Within r2SCAN+rVV10, BaSb2As (C2/m) (remark: metallic, and in good metals electrons carry most of the heat) is found to have a B/G ratio of 1.71, a longitudinal sound velocity v_L of 3.28 km s⁻¹, a shear wave velocity of 1.88 km s⁻¹, a Debye-averaged speed of sound of 2.09 km s⁻¹, a Debye temperature θ_D of 194 K and a lower limit of lattice thermal conductivity of 0.38 W/(m·K). Al2GaLa2Si (P-6m2, #187) was studied in DFT (r2SCAN) (remark: metallic, and in good metals electrons carry most of the heat), where its B/G ratio equals 1.30, its longitudinal sound velocity v_L equals 5.53 km s⁻¹, its shear wave velocity equals 3.41 km s⁻¹, its Debye-averaged speed of sound equals 3.76 km s⁻¹, its Debye temperature θ_D equals 389 K and its lower limit of lattice thermal conductivity equals 0.83 W/(m·K). Within DFT (r2SCAN), PdIrCa2P2 (Pmc21, #26) (remark: metallic, and in good metals electrons carry most of the heat) is found to have a B/G ratio of 2.33, a longitudinal sound velocity v_L of 4.93 km s⁻¹, a shear wave velocity of 2.57 km s⁻¹, a Debye-averaged speed of sound of 2.88 km s⁻¹, a Debye temperature θ_D of 318 K and a lower limit of lattice thermal conductivity of 0.77 W/(m·K). Sn7Cu2Sr3 (Cmmm, #65) was studied in DFT (r2SCAN) (remark: metallic, and in good metals electrons carry most of the heat), where its B/G ratio equals 1.89, its longitudinal sound velocity v_L equals 3.69 km s⁻¹, its shear wave velocity equals 2.05 km s⁻¹, its Debye-averaged speed of sound equals 2.29 km s⁻¹, its Debye temperature θ_D equals 228 K and its lower limit of lattice thermal conductivity equals 0.49 W/(m·K). Within DFT (r2SCAN), Sr3SF3 (R-3, #148) is found to have a B/G ratio of 1.72, a longitudinal sound velocity v_L of 4.92 km s⁻¹, a shear wave velocity of 2.81 km s⁻¹, a Debye-averaged speed of sound of 3.13 km s⁻¹, a Debye temperature θ_D of 332 K and a lower limit of lattice thermal conductivity of 0.75 W/(m·K). Rh4ScY (F-43m, #216) was studied in DFT (r2SCAN) (remark: metallic, and in good metals electrons carry most of the heat), where its B/G ratio equals 2.52, its longitudinal sound velocity v_L equals 5.50 km s⁻¹, its shear wave velocity equals 2.80 km s⁻¹, its Debye-averaged speed of sound equals 3.14 km s⁻¹, its Debye temperature θ_D equals 365 K and its lower limit of lattice thermal conductivity equals 0.94 W/(m·K). NbMnO3 (P-1, #2) was studied in r2SCAN+U, where its B/G ratio equals 2.76, its longitudinal sound velocity v_L equals 6.61 km s⁻¹, its shear wave velocity equals 3.27 km s⁻¹, its Debye-averaged speed of sound equals 3.67 km s⁻¹, its Debye temperature θ_D equals 480 K and its lower limit of lattice thermal conductivity equals 1.4 W/(m·K). MoTi2Si2 (P4/mbm, #127) was studied in DFT (r2SCAN) (remark: metallic, and in good metals electrons carry most of the heat), where its B/G ratio equals 1.57, its longitudinal sound velocity v_L equals 7.78 km s⁻¹, its shear wave velocity equals 4.57 km s⁻¹, its Debye-averaged speed of sound equals 5.06 km s⁻¹, its Debye temperature θ_D equals 614 K and its lower limit of lattice thermal conductivity equals 1.6 W/(m·K). Within r2SCAN+rVV10, La4Sr2P3O2 (I4/mmm, #139) (remark: metallic, and in good metals electrons carry most of the heat) is found to have a B/G ratio of 2.00, a longitudinal sound velocity v_L of 4.83 km s⁻¹, a shear wave velocity of 2.65 km s⁻¹, a Debye-averaged speed of sound of 2.95 km s⁻¹, a Debye temperature θ_D of 301 K and a lower limit of lattice thermal conductivity of 0.66 W/(m·K). BEL (C2/c, #15) was studied in DFT (r2SCAN), where its B/G ratio equals 1.86, its longitudinal sound velocity v_L equals 6.58 km s⁻¹, its shear wave velocity equals 3.68 km s⁻¹, its Debye-averaged speed of sound equals 4.10 km s⁻¹, its Debye temperature θ_D equals 542 K and its lower limit of lattice thermal conductivity equals 1.5 W/(m·K). Within DFT (r2SCAN), Al4Ga2RhLa (P4/mmm, #123) (remark: metallic, and in good metals electrons carry most of the heat) is found to have a B/G ratio of 1.56, a longitudinal sound velocity v_L of 5.80 km s⁻¹, a shear wave velocity of 3.41 km s⁻¹, a Debye-averaged speed of sound of 3.78 km s⁻¹, a Debye temperature θ_D of 424 K and a lower limit of lattice thermal conductivity of 1.0 W/(m·K). ZnAg2F8 (P21/c, #14) was studied in DFT (r2SCAN), where its B/G ratio equals 2.01, its longitudinal sound velocity v_L equals 3.41 km s⁻¹, its shear wave velocity equals 1.86 km s⁻¹, its Debye-averaged speed of sound equals 2.08 km s⁻¹, its Debye temperature θ_D equals 260 K and its lower limit of lattice thermal conductivity equals 0.70 W/(m·K). Within DFT (r2SCAN), HfCoC (P-62m) (remark: metallic, and in good metals electrons carry most of the heat) is found to have a B/G ratio of 1.72, a longitudinal sound velocity v_L of 5.98 km s⁻¹, a shear wave velocity of 3.42 km s⁻¹, a Debye-averaged speed of sound of 3.80 km s⁻¹, a Debye temperature θ_D of 508 K and a lower limit of lattice thermal conductivity of 1.4 W/(m·K). Ag2ZrP2O8 (P-3, #147) was studied in DFT (r2SCAN), where its B/G ratio equals 4.08, its longitudinal sound velocity v_L equals 4.64 km s⁻¹, its shear wave velocity equals 1.99 km s⁻¹, its Debye-averaged speed of sound equals 2.25 km s⁻¹, its Debye temperature θ_D equals 276 K and its lower limit of lattice thermal conductivity equals 0.82 W/(m·K). Within DFT (r2SCAN), BaAlF5 (P212121) is found to have a B/G ratio of 1.65, a longitudinal sound velocity v_L of 4.28 km s⁻¹, a shear wave velocity of 2.48 km s⁻¹, a Debye-averaged speed of sound of 2.75 km s⁻¹, a Debye temperature θ_D of 345 K and a lower limit of lattice thermal conductivity of 0.91 W/(m·K). Cs2AsOF5 (I4mm, #107) was studied in DFT (r2SCAN), where its B/G ratio equals 2.83, its longitudinal sound velocity v_L equals 2.56 km s⁻¹, its shear wave velocity equals 1.26 km s⁻¹, its Debye-averaged speed of sound equals 1.41 km s⁻¹, its Debye temperature θ_D equals 154 K and its lower limit of lattice thermal conductivity equals 0.38 W/(m·K). Within DFT (r2SCAN), TiCr3Ge2C2 (P3m1) (remark: metallic, and in good metals electrons carry most of the heat) is found to have a B/G ratio of 1.12, a longitudinal sound velocity v_L of 6.01 km s⁻¹, a shear wave velocity of 3.84 km s⁻¹, a Debye-averaged speed of sound of 4.22 km s⁻¹, a Debye temperature θ_D of 544 K and a lower limit of lattice thermal conductivity of 1.4 W/(m·K). Within r2SCAN+U, AuCoNa4O5 (Cmcm, #63) is found to have a B/G ratio of 2.34, a longitudinal sound velocity v_L of 4.69 km s⁻¹, a shear wave velocity of 2.44 km s⁻¹, a Debye-averaged speed of sound of 2.73 km s⁻¹, a Debye temperature θ_D of 347 K and a lower limit of lattice thermal conductivity of 0.97 W/(m·K). AuCuTi2 (P4mm, #99) was studied in DFT (r2SCAN) (remark: metallic, and in good metals electrons carry most of the heat), where its B/G ratio equals 2.18, its longitudinal sound velocity v_L equals 5.07 km s⁻¹, its shear wave velocity equals 2.70 km s⁻¹, its Debye-averaged speed of sound equals 3.02 km s⁻¹, its Debye temperature θ_D equals 361 K and its lower limit of lattice thermal conductivity equals 0.94 W/(m·K). Within DFT (r2SCAN), In3Pd2La3 (P-62m, #189) (remark: metallic, and in good metals electrons carry most of the heat) is found to have a B/G ratio of 2.80, a longitudinal sound velocity v_L of 3.59 km s⁻¹, a shear wave velocity of 1.77 km s⁻¹, a Debye-averaged speed of sound of 1.98 km s⁻¹, a Debye temperature θ_D of 198 K and a lower limit of lattice thermal conductivity of 0.45 W/(m·K). Within r2SCAN+rVV10, LiBrO4·3H2O (P63mc, #186) is found to have a B/G ratio of 1.73, a longitudinal sound velocity v_L of 4.40 km s⁻¹, a shear wave velocity of 2.52 km s⁻¹, a Debye-averaged speed of sound of 2.80 km s⁻¹, a Debye temperature θ_D of 398 K and a lower limit of lattice thermal conductivity of 1.2 W/(m·K). Within r2SCAN+rVV10, SrAu2BiSb (P21/m) (remark: metallic, and in good metals electrons carry most of the heat) is found to have a B/G ratio of 3.22, a longitudinal sound velocity v_L of 3.07 km s⁻¹, a shear wave velocity of 1.44 km s⁻¹, a Debye-averaged speed of sound of 1.62 km s⁻¹, a Debye temperature θ_D of 162 K and a lower limit of lattice thermal conductivity of 0.37 W/(m·K). Mg14CuCaO16 (Pmmm, #47) was studied in DFT (r2SCAN), where its B/G ratio equals 1.36, its longitudinal sound velocity v_L equals 9.21 km s⁻¹, its shear wave velocity equals 5.62 km s⁻¹, its Debye-averaged speed of sound equals 6.20 km s⁻¹, its Debye temperature θ_D equals 868 K and its lower limit of lattice thermal conductivity equals 2.5 W/(m·K). Y8NiCu2 (C2/m) was studied in DFT (r2SCAN) (remark: metallic, and in good metals electrons carry most of the heat), where its B/G ratio equals 2.42, its longitudinal sound velocity v_L equals 3.95 km s⁻¹, its shear wave velocity equals 2.04 km s⁻¹, its Debye-averaged speed of sound equals 2.28 km s⁻¹, its Debye temperature θ_D equals 230 K and its lower limit of lattice thermal conductivity equals 0.51 W/(m·K).